Simulation summary

CsSrSbBr6 (P312), neutral Sb-on-Br antisite defect (Sb_{Br}), cell size N_atoms = 27 by SOGGA -> total magnetization of the cell 1.999 μ_B, maximum local spin moment 0.667 μ_B
2H-tungsten diselenide (P6_3/mmc), substitutional Ru on the W site (Ru_{W}), 1 out of 8 by DFT-LDA (remark: doubtful: the moment doesn't fit the electron count, so bands are partly filled on this k-mesh) -> total magnetization of the cell 0.922 μ_B, maximum local spin moment 0.409 μ_B
orthorhombic beryllium silicon nitride (Pna2_1), substitutional Bi on the Si site (Bi_{Si}), 1 out of 16 by GGA-PBEsol (remark: doubtful: the cell isn't fully relaxed) -> total magnetization of the cell 1 μ_B, maximum local spin moment 0.172 μ_B
Ag3CuF8 (R-3m), Au substituting for Cu, 1 in 4 by r²SCAN -> total magnetization of the cell 0.000 μ_B, maximum local spin moment 1.089 μ_B